DFT results

(101)-oriented α-cristobalite SiO2 with 4.9 single surface silanol groups per square nanometer, etch step (*O)3SiCl + HCl(g) → (*O)2SiCl2 + *OH (HCl breaking the Si-O back bond), 1.63 nm² cell by HSE06-D3(BJ)//r2SCAN+rVV10 (remark: not checked against measurements) → initial-state adsorption energy E_ad (negative for binding) -0.36 eV, product energy relative to the separated reactants 0.90 eV, reaction energy ΔE at the best site identified (product minus isolated reactants) 0.11 eV
dissociation of gas-phase GaCl3(OH2)⁺ into GaCl2(OH2)⁺ and Cl by ωB97M-V//ωB97X-D3(BJ) (remark: not checked against measurements) → energy of dissociation at 0 K 0.84 eV
Al(CH3)2F(ads) → Al(CH3)2(ads) + F(ads) on Al-terminated Al3Ta(110) by rev-vdW-DF2 → breaking Al-F bond distance at the TS 2.78 angstrom, modulus of the imaginary harmonic frequency of the transition structure on a rigid slab 101 cm-1, ZPVE correction to the forward barrier height -0.04 eV
rutile-type TiO2 with 2 substitutional Ga on the Ti sublattice and 1 vacancy on the O sublattice per 8-formula-unit cell, lowest arrangement found, (101) film clamped to the lattice of IrO2, space group P1, the ideal rutile cell's axes by PBEsol on r2SCAN+rVV10 geometries (remark: not checked against measurements; for one orientation of the dopants) → avg. O Born effective charge (BEC, aa component) -2.84 e, average Born effective charge of O along the b axis -2.70 e, mean oxygen Born dynamical charge along c -3.19 e
isolated neutral Ga–Zr atom pair, lowest electronic state found, classical scattering by the repulsive part of the potential, Zr striking Ga at rest, by laboratory energy by scalar-relativistic r2SCAN (remark: not checked against measurements) → nuclear stopping cross-section S_n(E) at E = 231 eV 483 eV Å², nuclear stopping cross-section S_n(E) at E = 693 eV 886 eV Å², nuclear stopping cross-section S_n(E) at E = 2308 eV 1610 eV Å², nuclear stopping cross-section S_n(E) at E = 6925 eV 2590 eV Å²
aqueous [Ti(C6H4O2)(OH)2(H2O)2], distorted octahedral, singlet, ligand bound by 2 phenolic O; ligand, in any protonation state: catecholate by B3LYP-D4/C-PCM with no outer waters → O–H distance for the bond involving the most positive hydrogen atom 0.971 angstrom, zero-point energy correction 425.3 kJ/mol, number of atoms directly bonded to the titanium atom 6
gas-phase reaction RuH2(PF3)4⁻ → RuH(PF3)4 + H⁻ by ωB97M-V//ωB97X-D3(BJ) (remark: not checked against measurements) → energy of dissociation at 0 K 3.15 eV
face-centered cubic Al, migration of the He interstitial, path: the lowest for long-range travel by DFT (r2SCAN) (remark: a rival form or path lies close; the same calculation in PBEsol missed its lab check) → lowest principal value of the elastic dipole difference, saddle point minus orientation-averaged ground state (positive = expansive) -1.8 eV, second-largest eigenvalue of the migration dipole tensor P_sad − ⟨P_gs⟩, ground state averaged over its orientations, positive sign for dilation 2.7 eV, maximum eigenvalue of the elastic dipole difference P_saddle − ⟨P_gs⟩, with ⟨ ⟩ the average over orientations (positive = expansive) 2.7 eV
CH3Cl on the Si-terminated (111) surface of C54-phase TiSi2 by optB88-vdW//rev-vdW-DF2 (remark: the same calculation in rev-vdW-DF2 missed its lab check on binding energies) → adsorption free energy in the harmonic approximation at 200 °C and 10 Pa 0.76 eV, adsorption free energy in the harmonic approximation at 300 °C and 10 Pa 0.97 eV, adsorption free energy in the harmonic approximation at 400 °C and 10 Pa 1.18 eV
AlRu [Pm-3m], interstitial He (He_i), under 1 bar of He, if no compound forms by PBEsol on rescaled r2SCAN geometries (remark: not checked against measurements) → log10 of the helium solubility (atoms per host atom) at 100 °C -67.2, log10 of the helium solubility (atoms per host atom) at 400 °C -39.9, log10 of the helium solubility (atoms per host atom) at 800 °C -27.3
H2S adsorbed on diamond(111), with one H on each top C atom, coverage 1.14 per nm², intact by RPA@PBEsol//r2SCAN+rVV10 (remark: not checked against measurements) → energy of adsorption, negative when adsorption is favorable -0.09 eV
fivefold site of ScF3(100), reaction Sc* + 3 F* + 2 CO(g) → Sc vacancy + ScF3(CO)2(g) at a top Sc atom (originally bonded to 5 F), 1.62 nm² cell by HSE06-D3(BJ)//r2SCAN+rVV10 (remark: not checked against measurements; the vacancy's form may be peculiar to r2SCAN+rVV10) → ΔE_overall per atom removed 4.78 eV